Simulation summary

When the aqueous cleavage of the Si-N bond of Si(OH)3-N(SiH3)2 (a cluster model of silicon nitride) by water (helped by H3PO4) (3 further explicit waters, etchant at 1 mol/L, associative path) is calculated with ωB97M-V/SMD//B3LYP-D4 (remark: this method missed its lab check), the ΔG$_{RC}$ relative to isolated reactants (T = 25 °C) is 15.3 kJ/mol, the ΔG‡(TS1) vs. separated reactants (Si–O formation, 25 °C) is 76.6 kJ/mol, the relative Gibbs energy of intermediate 1 (adduct, 25 °C, separated reactants = 0) is 52.7 kJ/mol, the ΔG(IM2) relative to isolated reactants (adduct, T = 25 °C) is 43.1 kJ/mol and the G(product complex) − G(separated reactants) at 25 °C is -1.3 kJ/mol.
When the cleavage of the Al–Sb bond by HBr in water for the Al(OH)$_{2}$(H$_{2}$O)-SbH$_{2}$ cluster model of AlSb (with 3 extra waters treated explicitly, 1 mol L⁻¹ preassembled etchant, metal first coordinates the incoming group) is calculated with ωB97M-V/SMD//B3LYP-D4 (remark: this method missed its lab check; includes the metal's uptake of water; the metal may hold too few waters), the ΔG$_{RC}$ relative to isolated reactants (T = 25 °C) is -15.7 kJ/mol, the ΔG‡(TS1) vs. separated reactants (Al–Br formation, 25 °C) is -6.9 kJ/mol, the Gibbs energy change at 25 °C from the separated reactants to the first intermediate (bond uncleaved, metal bearing a new group other than water) is -10.2 kJ/mol, the Gibbs free energy change ΔG on going from the separated reactants to the second TS (Al–Sb scission) at 25 °C is 23.7 kJ/mol, the Gibbs energy of the second intermediate relative to the separated reactants (with the bond broken and a new group other than water on the metal, 25 °C) is -8.0 kJ/mol and the ΔG‡ for H transfer via TS3 measured from the separated reactants at 25 °C is -6.6 kJ/mol.
When the aqueous cleavage of the Si-O bond of SiF2-O in the ring SiF2O(SiH2O)3 (a cluster model of SiO2) by HF (3 further explicit waters, etchant at 1 mol/L, associative path) is calculated with PBE0-D3(BJ)/SMD//B3LYP-D4 (remark: this method missed its lab check), the ΔG$_{RC}$ relative to isolated reactants (T = 25 °C) is 24.8 kJ/mol, the G(TS1) − G(separated reactants) for Si–F bond formation with H transfer at 25 °C is 29.9 kJ/mol, the relative Gibbs energy of intermediate 1 (adduct, 25 °C, separated reactants = 0) is 13.2 kJ/mol, the ΔG(separated reactants → transition state 2) for forming the Si–O bond at 25 °C is 54.0 kJ/mol, the ΔG(IM2) relative to isolated reactants (adduct, T = 25 °C) is 45.7 kJ/mol and the ΔG(separated reactants → adduct IM3) at 25 °C is 40.6 kJ/mol.
We ran PBE0-D3(BJ)/SMD//B3LYP-D4 on NH$_{3}$-mediated Ta–O bond hydrolysis in TaO(OH)$_{2}$–OTaO(OH)$_{2}$ (Ta$_{2}$O$_{5}$ cluster model) in water (hydrolysis in 1 M etchant with 3 extra explicit solvent waters) (remark: this method missed its lab check; includes the metal's uptake of water; the metal may hold too few waters; forms with a further bridge, which can be much lower, were left out) and found that its ΔG$_{RC}$ relative to isolated reactants (T = 25 °C) is -77.2 kJ/mol and its G(product complex) − G(separated reactants) at 25 °C is -22.8 kJ/mol.
We ran PBE0-D3(BJ)/SMD//B3LYP-D4 on H$_{3}$PO$_{4}$-mediated Ga–N bond scission in aqueous [Ga(OH)$_{3}$–NH$_{2}$]⁻ (cluster model for GaN in alkaline media) (pathway with the entering group first bound to the metal, at 1 M etchant with 3 more explicit waters) (remark: this method missed its lab check; includes the metal's uptake of water; the metal may hold too few waters) and found that its ΔG$_{RC}$ relative to isolated reactants (T = 25 °C) is -95.6 kJ/mol, its ΔG‡(TS1) vs. separated reactants (Ga–O formation, 25 °C) is -80.6 kJ/mol, its intermediate free energy referenced to the free reactants (bond not yet broken, entering group other than water bonded to the metal, 25 °C) is -109.8 kJ/mol, its Gibbs free energy change ΔG on going from the separated reactants to the second TS (Ga–N scission) at 25 °C is -70.9 kJ/mol and its G(product complex) − G(separated reactants) at 25 °C is -106.1 kJ/mol.
When the Zr–O bond-breaking reaction of Zr(OH)$_{3}$-OZr(OH)$_{3}$ (ZrO$_{2}$ cluster model) in water with NH$_{2}$OH as the O-nucleophile (adduct-free direct pathway, 1 M etchant, 3 added explicit waters) is calculated with ωB97M-V/C-PCM//B3LYP-D4 (remark: this method missed its lab check; includes the metal's uptake of water; the metal may hold too few waters; forms with a further bridge, which can be much lower, were left out), the ΔG$_{RC}$ relative to isolated reactants (T = 25 °C) is -126.4 kJ/mol, the Gibbs energy of the transition state relative to the separated reactants (Zr-O forms and Zr-O breaks, 25 °C) is -57.9 kJ/mol and the G(product complex) − G(separated reactants) at 25 °C is -67.1 kJ/mol.
We ran ωB97M-V/C-PCM//B3LYP-D4 on the aqueous cleavage of the Si-O bond of SiH-O at a corner of the cage Si4O6, whose other corners bear H (a cluster model of hydrogen silsesquioxane) by water (helped by H3PO4) (3 additional explicit H₂O, etchant at 1 mol L⁻¹, associative reaction path) (remark: this method missed its lab check) and found that its ΔG$_{RC}$ relative to isolated reactants (T = 25 °C) is 30.8 kJ/mol, its ΔG‡(TS1) vs. separated reactants (Si–O formation, 25 °C) is 38.4 kJ/mol, its relative Gibbs energy of intermediate 1 (adduct, 25 °C, separated reactants = 0) is 28.0 kJ/mol, its ΔG(separated reactants → transition state 2) for forming the Si–O bond at 25 °C is 63.2 kJ/mol, its ΔG(IM2) relative to isolated reactants (adduct, T = 25 °C) is 56.9 kJ/mol and its Gibbs energy ΔG of the Si–O bond-breaking transition state TS3 at 25 °C referenced to infinitely separated reactants is 58.1 kJ/mol.
We ran ωB97M-V/SMD//B3LYP-D4 on the aqueous cleavage of the Si-Si bond of SiH(OSiH3)(SiH3)-SiH3 (a cluster model of silicon's native oxide) by HF2⁻ (3 further explicit waters, etchant at 1 mol/L, associative path) (remark: this method missed its lab check) and found that its ΔG$_{RC}$ relative to isolated reactants (T = 25 °C) is 35.0 kJ/mol, its relative Gibbs energy of intermediate 1 (adduct, 25 °C, separated reactants = 0) is 33.4 kJ/mol, its Gibbs free energy ΔG at 25 °C of the second transition state, in which the Si–Si bond breaks, referenced to infinitely separated reactants is 65.9 kJ/mol, its ΔG of the second intermediate vs. separated reactants (bond broken, new group bound to the center, 25 °C) is 60.7 kJ/mol, its Gibbs energy ΔG of transition state 3 (involving 2 hydrogen transfers) at 25 °C referenced to the reactants at infinite separation is 68.0 kJ/mol and its G(product complex) − G(separated reactants) at 25 °C is -104.3 kJ/mol.
We ran PBE0-D3(BJ)/SMD//B3LYP-D4 on the breaking of the Si-O bond of Si(OH)$_{2}$F-OH with H$_{3}$PO$_{4}$ as the aqueous etchant (3 additional explicit H₂O, etchant at 1 mol L⁻¹, associative reaction path) (remark: this method missed its lab check) and found that its ΔG$_{RC}$ relative to isolated reactants (T = 25 °C) is 7.0 kJ/mol, its ΔG‡(TS1) vs. separated reactants (Si–O formation, 25 °C) is 35.9 kJ/mol, its relative Gibbs energy of intermediate 1 (adduct, 25 °C, separated reactants = 0) is 21.7 kJ/mol, its ΔG(IM2) relative to isolated reactants (adduct, T = 25 °C) is 33.4 kJ/mol, its Gibbs energy ΔG of the Si–O bond-breaking transition state TS3 at 25 °C referenced to infinitely separated reactants is 42.4 kJ/mol and its G(product complex) − G(separated reactants) at 25 °C is 7.0 kJ/mol.
When the aqueous cleavage of the Al-O bond of Al(OH)2(H2O)-OSi(OH)3 (a cluster model of a silicate of Al) by NH2OH (by its O) (pathway with the entering group first bound to the metal, at 1 M etchant with 3 more explicit waters) is calculated with ωB97M-V/C-PCM//B3LYP-D4 (remark: this method missed its lab check; includes the metal's uptake of water; the metal may hold too few waters; forms with a further bridge, which can be much lower, were left out), the ΔG$_{RC}$ relative to isolated reactants (T = 25 °C) is -35.5 kJ/mol, the ΔG‡(TS1) vs. separated reactants (Al–O formation, 25 °C) is 13.5 kJ/mol, the Gibbs energy change at 25 °C from the separated reactants to the first intermediate (bond uncleaved, metal bearing a new group other than water) is -29.8 kJ/mol, the Gibbs free energy change from the isolated reactants to the second transition state (involving 2 H transfers) at 25 °C is 25.9 kJ/mol, the relative free energy of the bond-intact second intermediate bearing a new non-aqua ligand on the metal (25 °C, sum of isolated reactants set to zero) is -2.8 kJ/mol and the Gibbs energy ΔG of the Al–O bond-breaking transition state TS3 at 25 °C referenced to infinitely separated reactants is 7.5 kJ/mol.
We ran r2SCAN-D4/SMD//B3LYP-D4 on HF$_{2}$⁻-induced Si–O bond scission in Si(CH$_{3}$)$_{2}$F–OSiH$_{3}$ (low-k OSG cluster model) in aqueous solution (3 additional explicit H₂O, etchant at 1 mol L⁻¹, associative reaction path) (remark: this method missed its lab check) and found that its ΔG$_{RC}$ relative to isolated reactants (T = 25 °C) is 30.1 kJ/mol, its ΔG‡(TS1) vs. separated reactants (Si–F formation, 25 °C) is 49.2 kJ/mol, its ΔG of the adduct intermediate with respect to the separate reactants at 25 °C is 42.9 kJ/mol, its ΔG‡ of the second TS (Si–O scission with H transfer, 25 °C) measured from the separated reactants is 57.4 kJ/mol and its G(product complex) − G(separated reactants) at 25 °C is 29.7 kJ/mol.
When the cleavage of the Ge-N bond by aqueous F⁻ in the Ge(OH)$_{3}$-NH$_{2}$ cluster model of an oxidized Ge nitride surface (3 additional explicit H₂O, etchant at 1 mol L⁻¹, associative reaction path) is calculated with ωB97M-V/C-PCM//B3LYP-D4 (remark: this method missed its lab check), the ΔG$_{RC}$ relative to isolated reactants (T = 25 °C) is 13.3 kJ/mol, the ΔG‡(TS1) vs. separated reactants (Ge–F formation, 25 °C) is 23.9 kJ/mol, the relative Gibbs energy of intermediate 1 (adduct, 25 °C, separated reactants = 0) is 7.6 kJ/mol, the free energy of the hydrogen-transfer transition state TS2 with respect to the isolated reactants at 25 °C is 26.7 kJ/mol, the ΔG(IM2) relative to isolated reactants (adduct, T = 25 °C) is 20.1 kJ/mol and the ΔG‡ for H transfer via TS3 measured from the separated reactants at 25 °C is 28.9 kJ/mol.